DFT results

compound, space group, case, theory, remark, Fermi contact term of the ¹¹⁹Sn hyperfine interaction [MHz], anisotropic ¹¹⁹Sn hyperfine coupling constant b (A∥ = a + 2b) [MHz]
rutile SnO2, P42/mnm, "In on Sn's site, charge +1, spin 1, about C2v symmetry, nucleus: Sn with 6 O at 2.05 to 2.08 Å, 4.79 Å from the atom with the most spin, mean of 4 alike", DD-PBE0 on HSE06 geometries, the isotropic part lacks core polarization, 8.53, -0.47